1. In7P6As [Imm2], -0.5% uniaxial strain along [001]: GGA-PBE distance from phosphorus to the furthest atom in its first coordination sphere 2.586 Å, strain averaged over the two transverse directions 0.172 %
2. ScPb2SbO6 [P4/mmm]: GGA-PBE bulk modulus B_0 141 GPa
3. InAlBN3 [P3m1]: PET-OMat-S (machine-learned potential) ΔH_f -0.38 eV/atom
4. SrPbTi2O6 [Imm2]: GGA-PBE (remark: doubtful) hole effective mass m_h* harmonically averaged over directions 1.027 m_0